1. cubic BAs, Si-for-B substitution (SiB), charge +1, defect conc. 1E20 cm-3, w/o free-carrier scattering: PBEsol (partly with r²SCAN force constants) + T-matrix and Boltzmann transport (remark: the same calculation in r2SCAN missed its lab check on dopants that give free carriers) average defect scattering rate of 1.5 THz phonons from mass contrast alone 0.014 ns⁻¹, average defect scattering rate of 2 THz phonons from mass contrast alone 0.046 ns⁻¹, average defect scattering rate of 3 THz phonons from mass contrast alone 0.31 ns⁻¹, average defect scattering rate of 4 THz phonons from mass contrast alone 1.9 ns⁻¹, average defect scattering rate of 6 THz phonons from mass contrast alone 2.6 ns⁻¹, average defect scattering rate of 8 THz phonons from mass contrast alone 0.62 ns⁻¹
2. cubic BN, Ni-for-B substitution (NiB), neutral charge state, spin moment 3 μ_B, defect density 1×10²⁰ cm⁻³: r²SCAN + T-matrix and Boltzmann transport (remark: this method missed its lab check; leaves out scattering by the defect's spin or reorientation) average defect scattering rate of 3 THz phonons from mass contrast alone 0.39 ns⁻¹, average defect scattering rate of 4 THz phonons from mass contrast alone 1.5 ns⁻¹, average defect scattering rate of 6 THz phonons from mass contrast alone 14 ns⁻¹, average defect scattering rate of 8 THz phonons from mass contrast alone 150 ns⁻¹, average defect scattering rate of 12 THz phonons from mass contrast alone 140 ns⁻¹, average defect scattering rate of 16 THz phonons from mass contrast alone 68 ns⁻¹
3. 4H-SiC (P6_3mc, no. 186), As-for-C substitution (AsC), 4H phase, 1×10²⁰ cm⁻³ defects on C h sites, charge state +1, without free-carrier scattering: r²SCAN + T-matrix and Boltzmann transport (remark: this method missed its lab check on dopants that give free carriers) average defect scattering rate of 2 THz phonons from mass contrast alone 0.41 ns⁻¹, average defect scattering rate of 3 THz phonons from mass contrast alone 2.6 ns⁻¹, average defect scattering rate of 4 THz phonons from mass contrast alone 12 ns⁻¹, average defect scattering rate of 6 THz phonons from mass contrast alone 200 ns⁻¹, average defect scattering rate of 8 THz phonons from mass contrast alone 110 ns⁻¹, average defect scattering rate of 12 THz phonons from mass contrast alone 63 ns⁻¹
4. cassiterite (SnO2), B-for-Sn substitution (BSn), q = -1, B relaxed into a vacancy–B_i-like complex, phonon–electron scattering omitted, n_def = 1 × 10^20 cm^-3: PBEsol (partly with r²SCAN force constants) + T-matrix and Boltzmann transport (remark: the same calculation in r2SCAN missed its lab check on dopants that give free carriers) average defect scattering rate of 1.5 THz phonons from mass contrast alone 0.67 ns⁻¹, average defect scattering rate of 2 THz phonons from mass contrast alone 2.2 ns⁻¹, average defect scattering rate of 3 THz phonons from mass contrast alone 12 ns⁻¹, average defect scattering rate of 4 THz phonons from mass contrast alone 37 ns⁻¹, average defect scattering rate of 6 THz phonons from mass contrast alone 53 ns⁻¹, average defect scattering rate of 8 THz phonons from mass contrast alone 59 ns⁻¹
5. C (Fd-3m), Er on C's site, charge -1, no free-carrier scattering, 1e20 defects/cm³: r²SCAN + T-matrix and Boltzmann transport (remark: this method missed its lab check on dopants that give free carriers) average defect scattering rate of 4 THz phonons from mass contrast alone 19 ns⁻¹, average defect scattering rate of 6 THz phonons from mass contrast alone 990 ns⁻¹, average defect scattering rate of 8 THz phonons from mass contrast alone 320 ns⁻¹, average defect scattering rate of 12 THz phonons from mass contrast alone 80 ns⁻¹, average defect scattering rate of 16 THz phonons from mass contrast alone 55 ns⁻¹, average defect scattering rate of 24 THz phonons from mass contrast alone 76 ns⁻¹
6. Si, Li substitutional (LiSi), 1 × 10^20 defects per cm^3, each with charge -1 and 2 unpaired electrons, no phonon scattering by free carriers: HSE06 (partly with r²SCAN force constants) + T-matrix and Boltzmann transport (remark: the same calculation in r2SCAN missed its lab check on dopants that give free carriers; leaves out scattering by the defect's spin or reorientation; rough, as its electronic state depends on the k-points; rough, as an atom is too loosely held to be harmonic) average defect scattering rate of 1 THz phonons from mass contrast alone 0.014 ns⁻¹, average defect scattering rate of 1.5 THz phonons from mass contrast alone 0.073 ns⁻¹, average defect scattering rate of 2 THz phonons from mass contrast alone 0.24 ns⁻¹, average defect scattering rate of 3 THz phonons from mass contrast alone 1.5 ns⁻¹, average defect scattering rate of 4 THz phonons from mass contrast alone 8.3 ns⁻¹, average defect scattering rate of 6 THz phonons from mass contrast alone 36 ns⁻¹
7. zinc-blende GeSi, Ga-for-Ge substitution (GaGe), ordered cell, defect charge -1, defect density 1e20 cm⁻³, scattering by free carriers not included: HSE06 (partly with r²SCAN force constants) + T-matrix and Boltzmann transport (remark: the same calculation in r2SCAN missed its lab check on dopants that give free carriers; the real, disordered material conducts heat much less well) average defect scattering rate of 0.5 THz phonons from mass contrast alone 1.5e-05 ns⁻¹, average defect scattering rate of 1 THz phonons from mass contrast alone 0.00026 ns⁻¹, average defect scattering rate of 1.5 THz phonons from mass contrast alone 0.0015 ns⁻¹, average defect scattering rate of 2 THz phonons from mass contrast alone 0.0066 ns⁻¹, average defect scattering rate of 3 THz phonons from mass contrast alone 0.10 ns⁻¹, average defect scattering rate of 4 THz phonons from mass contrast alone 0.17 ns⁻¹
8. indium phosphide (InP), Co-for-In substitution (CoIn), 1 × 10^20 defects per cm^3, each with charge -1 and 3 unpaired electrons, no phonon scattering by free carriers: r²SCAN + T-matrix and Boltzmann transport (remark: this method missed its lab check on dopants that give free carriers; leaves out scattering by the defect's spin or reorientation) average defect scattering rate of 0.5 THz phonons from mass contrast alone 0.012 ns⁻¹, average defect scattering rate of 1 THz phonons from mass contrast alone 0.24 ns⁻¹, average defect scattering rate of 1.5 THz phonons from mass contrast alone 1.9 ns⁻¹, average defect scattering rate of 2 THz phonons from mass contrast alone 12 ns⁻¹, average defect scattering rate of 3 THz phonons from mass contrast alone 65 ns⁻¹
9. gallium arsenide (GaAs), Ba-for-Ga substitution (BaGa), 1E20 defects/cm3 of charge -1, Ba relaxes away from the ideal site, phonon scattering by carriers not included: PBEsol (partly with r²SCAN force constants) + T-matrix and Boltzmann transport (remark: the same calculation in r2SCAN missed its lab check on dopants that give free carriers; from a small supercell, whose images affect the defect strongly; rough, as an atom is too loosely held to be harmonic) average defect scattering rate of 0.5 THz phonons from mass contrast alone 0.014 ns⁻¹, average defect scattering rate of 1 THz phonons from mass contrast alone 0.35 ns⁻¹, average defect scattering rate of 1.5 THz phonons from mass contrast alone 6.6 ns⁻¹, average defect scattering rate of 2 THz phonons from mass contrast alone 27 ns⁻¹, average defect scattering rate of 3 THz phonons from mass contrast alone 14 ns⁻¹, average defect scattering rate of 4 THz phonons from mass contrast alone 5.3 ns⁻¹
10. alpha-Ga2O3 (R-3c), Hf on Ga's site, charge +1, no free-carrier scattering, 1e20 defects/cm³: PBEsol (partly with r²SCAN force constants) + T-matrix and Boltzmann transport (remark: the same calculation in r2SCAN missed its lab check on dopants that give free carriers) average defect scattering rate of 1.5 THz phonons from mass contrast alone 1.0 ns⁻¹, average defect scattering rate of 2 THz phonons from mass contrast alone 5.1 ns⁻¹, average defect scattering rate of 3 THz phonons from mass contrast alone 100 ns⁻¹, average defect scattering rate of 4 THz phonons from mass contrast alone 50 ns⁻¹, average defect scattering rate of 6 THz phonons from mass contrast alone 42 ns⁻¹, average defect scattering rate of 8 THz phonons from mass contrast alone 34 ns⁻¹
11. aluminum nitride (AlN), B-for-Al substitution (BAl), neutral defects at 1e20 cm⁻³: r²SCAN + T-matrix and Boltzmann transport (remark: this method missed its lab check) average defect scattering rate of 2 THz phonons from mass contrast alone 0.039 ns⁻¹, average defect scattering rate of 3 THz phonons from mass contrast alone 0.19 ns⁻¹, average defect scattering rate of 4 THz phonons from mass contrast alone 0.59 ns⁻¹, average defect scattering rate of 6 THz phonons from mass contrast alone 3.0 ns⁻¹, average defect scattering rate of 8 THz phonons from mass contrast alone 17 ns⁻¹, average defect scattering rate of 12 THz phonons from mass contrast alone 63 ns⁻¹
12. gallium nitride (GaN), Li-for-Ga substitution (LiGa), charge -2, defect conc. 1E20 cm-3, w/o free-carrier scattering: PBEsol (partly with r²SCAN force constants) + T-matrix and Boltzmann transport (remark: the same calculation in r2SCAN missed its lab check on dopants that give free carriers) average defect scattering rate of 1 THz phonons from mass contrast alone 0.037 ns⁻¹, average defect scattering rate of 1.5 THz phonons from mass contrast alone 0.18 ns⁻¹, average defect scattering rate of 2 THz phonons from mass contrast alone 0.54 ns⁻¹, average defect scattering rate of 3 THz phonons from mass contrast alone 2.5 ns⁻¹, average defect scattering rate of 4 THz phonons from mass contrast alone 7.9 ns⁻¹, average defect scattering rate of 6 THz phonons from mass contrast alone 47 ns⁻¹
13. zinc-blende BP (F-43m), F on P's site, charge +1, 1 unpaired electron, F relaxed off the site, no free-carrier scattering, 1e20 defects/cm³: r²SCAN + T-matrix and Boltzmann transport (remark: this method missed its lab check on dopants that give free carriers; leaves out scattering by the defect's spin or reorientation) average defect scattering rate of 1.5 THz phonons from mass contrast alone 0.0050 ns⁻¹, average defect scattering rate of 2 THz phonons from mass contrast alone 0.016 ns⁻¹, average defect scattering rate of 3 THz phonons from mass contrast alone 0.083 ns⁻¹, average defect scattering rate of 4 THz phonons from mass contrast alone 0.28 ns⁻¹, average defect scattering rate of 6 THz phonons from mass contrast alone 1.8 ns⁻¹, average defect scattering rate of 8 THz phonons from mass contrast alone 8.9 ns⁻¹
14. indium arsenide (InAs), Ti-for-In substitution (TiIn), charge +1, defect conc. 1E20 cm-3, w/o free-carrier scattering: PBEsol (partly with r²SCAN force constants) + T-matrix and Boltzmann transport (remark: the same calculation in r2SCAN missed its lab check on dopants that give free carriers; the host's gap nearly or wholly closes in this functional) average defect scattering rate of 0.5 THz phonons from mass contrast alone 0.025 ns⁻¹, average defect scattering rate of 1 THz phonons from mass contrast alone 0.64 ns⁻¹, average defect scattering rate of 1.5 THz phonons from mass contrast alone 11 ns⁻¹, average defect scattering rate of 2 THz phonons from mass contrast alone 25 ns⁻¹
15. corundum (Al2O3), Cu-for-Al substitution (CuAl), neutral charge state, spin moment 2 μ_B, defect density 1×10²⁰ cm⁻³: HSE06 (partly with r²SCAN force constants) + T-matrix and Boltzmann transport (remark: the same calculation in r2SCAN missed its lab check; leaves out scattering by the defect's spin or reorientation) average defect scattering rate of 2 THz phonons from mass contrast alone 0.15 ns⁻¹, average defect scattering rate of 3 THz phonons from mass contrast alone 0.99 ns⁻¹, average defect scattering rate of 4 THz phonons from mass contrast alone 4.6 ns⁻¹, average defect scattering rate of 6 THz phonons from mass contrast alone 85 ns⁻¹, average defect scattering rate of 8 THz phonons from mass contrast alone 80 ns⁻¹, average defect scattering rate of 12 THz phonons from mass contrast alone 36 ns⁻¹
16. zinc oxide (ZnO), Y-for-Zn substitution (YZn), charge +1, defect conc. 1E20 cm-3, w/o free-carrier scattering: HSE06 (partly with r²SCAN force constants) + T-matrix and Boltzmann transport (remark: the same calculation in r2SCAN missed its lab check on dopants that give free carriers) average defect scattering rate of 1.5 THz phonons from mass contrast alone 0.13 ns⁻¹, average defect scattering rate of 2 THz phonons from mass contrast alone 0.53 ns⁻¹, average defect scattering rate of 3 THz phonons from mass contrast alone 7.7 ns⁻¹, average defect scattering rate of 4 THz phonons from mass contrast alone 7.3 ns⁻¹
17. zinc indium gallium oxide (ZnInGaO4) (R3m, no. 160), Si-for-In substitution (SiIn), ordered cell, defect charge +1, defect density 1e20 cm⁻³, scattering by free carriers not included: PBEsol (partly with r²SCAN force constants) + T-matrix and Boltzmann transport (remark: the same calculation in r2SCAN missed its lab check on dopants that give free carriers; the real, disordered material conducts heat much less well) average defect scattering rate of 0.5 THz phonons from mass contrast alone 0.0092 ns⁻¹, average defect scattering rate of 1 THz phonons from mass contrast alone 0.13 ns⁻¹, average defect scattering rate of 1.5 THz phonons from mass contrast alone 0.70 ns⁻¹, average defect scattering rate of 2 THz phonons from mass contrast alone 1.4 ns⁻¹, average defect scattering rate of 3 THz phonons from mass contrast alone 10 ns⁻¹, average defect scattering rate of 4 THz phonons from mass contrast alone 25 ns⁻¹
18. Ge, Cr substitutional (CrGe), 1 × 10^20 defects per cm^3, each with charge -1 and 3 unpaired electrons, no phonon scattering by free carriers: HSE06 (partly with r²SCAN force constants) + T-matrix and Boltzmann transport (remark: the same calculation in r2SCAN missed its lab check on dopants that give free carriers; leaves out scattering by the defect's spin or reorientation; from a small supercell, whose images affect the defect strongly) average defect scattering rate of 0.5 THz phonons from mass contrast alone 0.00084 ns⁻¹, average defect scattering rate of 1 THz phonons from mass contrast alone 0.015 ns⁻¹, average defect scattering rate of 1.5 THz phonons from mass contrast alone 0.093 ns⁻¹, average defect scattering rate of 2 THz phonons from mass contrast alone 0.68 ns⁻¹, average defect scattering rate of 3 THz phonons from mass contrast alone 3.3 ns⁻¹, average defect scattering rate of 4 THz phonons from mass contrast alone 2.7 ns⁻¹
19. c-In2O3, Cl-for-O substitution (ClO), charge +1, defect conc. 1E20 cm-3, w/o free-carrier scattering: PBEsol (partly with r²SCAN force constants) + T-matrix and Boltzmann transport (remark: the same calculation in r2SCAN missed its lab check on dopants that give free carriers) average defect scattering rate of 0.5 THz phonons from mass contrast alone 0.00048 ns⁻¹, average defect scattering rate of 1 THz phonons from mass contrast alone 0.0075 ns⁻¹, average defect scattering rate of 1.5 THz phonons from mass contrast alone 0.038 ns⁻¹, average defect scattering rate of 2 THz phonons from mass contrast alone 0.13 ns⁻¹, average defect scattering rate of 3 THz phonons from mass contrast alone 0.43 ns⁻¹, average defect scattering rate of 4 THz phonons from mass contrast alone 0.59 ns⁻¹
20. wurtzite BeO (P63mc), Cr on Be's site, charge -1, 5 unpaired electrons, no free-carrier scattering, 1e20 defects/cm³: r²SCAN + T-matrix and Boltzmann transport (remark: this method missed its lab check on dopants that give free carriers; leaves out scattering by the defect's spin or reorientation) average defect scattering rate of 3 THz phonons from mass contrast alone 1.6 ns⁻¹, average defect scattering rate of 4 THz phonons from mass contrast alone 7.4 ns⁻¹, average defect scattering rate of 6 THz phonons from mass contrast alone 150 ns⁻¹, average defect scattering rate of 8 THz phonons from mass contrast alone 170 ns⁻¹, average defect scattering rate of 12 THz phonons from mass contrast alone 53 ns⁻¹, average defect scattering rate of 16 THz phonons from mass contrast alone 69 ns⁻¹
21. beta-Si3N4 (P63/m), C on Si's site, neutral, 1e20 defects/cm³: HSE06 (partly with r²SCAN force constants) + T-matrix and Boltzmann transport (remark: the same calculation in r2SCAN missed its lab check; this method makes the pure crystal's conductivity far too high) average defect scattering rate of 2 THz phonons from mass contrast alone 0.040 ns⁻¹, average defect scattering rate of 3 THz phonons from mass contrast alone 0.26 ns⁻¹, average defect scattering rate of 4 THz phonons from mass contrast alone 0.63 ns⁻¹, average defect scattering rate of 6 THz phonons from mass contrast alone 3.4 ns⁻¹, average defect scattering rate of 8 THz phonons from mass contrast alone 11 ns⁻¹, average defect scattering rate of 12 THz phonons from mass contrast alone 20 ns⁻¹
22. monoclinic HfO2, F-for-O substitution (FO), three-coordinate oxygen site, charge state +1, defect density 1 × 10^20 cm^-3, without electron-phonon scattering: r²SCAN + T-matrix and Boltzmann transport (remark: this method missed its lab check on dopants that give free carriers; the host's anharmonic force constants fit less well than usual) average defect scattering rate of 1.5 THz phonons from mass contrast alone 0.00035 ns⁻¹, average defect scattering rate of 2 THz phonons from mass contrast alone 0.0011 ns⁻¹, average defect scattering rate of 3 THz phonons from mass contrast alone 0.0061 ns⁻¹, average defect scattering rate of 4 THz phonons from mass contrast alone 0.045 ns⁻¹, average defect scattering rate of 6 THz phonons from mass contrast alone 0.78 ns⁻¹, average defect scattering rate of 8 THz phonons from mass contrast alone 9.3 ns⁻¹
23. monoclinic ZrO2, H-for-O substitution (HO), three-coordinate oxygen site, charge state +1, defect density 1 × 10^20 cm^-3, without electron-phonon scattering: r²SCAN + T-matrix and Boltzmann transport (remark: this method missed its lab check on dopants that give free carriers; the host's anharmonic force constants fit less well than usual) average defect scattering rate of 1.5 THz phonons from mass contrast alone 0.016 ns⁻¹, average defect scattering rate of 2 THz phonons from mass contrast alone 0.050 ns⁻¹, average defect scattering rate of 3 THz phonons from mass contrast alone 0.32 ns⁻¹, average defect scattering rate of 4 THz phonons from mass contrast alone 3.5 ns⁻¹, average defect scattering rate of 6 THz phonons from mass contrast alone 9.7 ns⁻¹, average defect scattering rate of 8 THz phonons from mass contrast alone 24 ns⁻¹
24. B3 AlP, As-for-P substitution (AsP), neutral defects at 1e20 cm⁻³: PBEsol (partly with r²SCAN force constants) + T-matrix and Boltzmann transport (remark: the same calculation in r2SCAN missed its lab check) average defect scattering rate of 1 THz phonons from mass contrast alone 0.12 ns⁻¹, average defect scattering rate of 1.5 THz phonons from mass contrast alone 0.82 ns⁻¹, average defect scattering rate of 2 THz phonons from mass contrast alone 4.0 ns⁻¹, average defect scattering rate of 3 THz phonons from mass contrast alone 65 ns⁻¹, average defect scattering rate of 4 THz phonons from mass contrast alone 39 ns⁻¹, average defect scattering rate of 6 THz phonons from mass contrast alone 24 ns⁻¹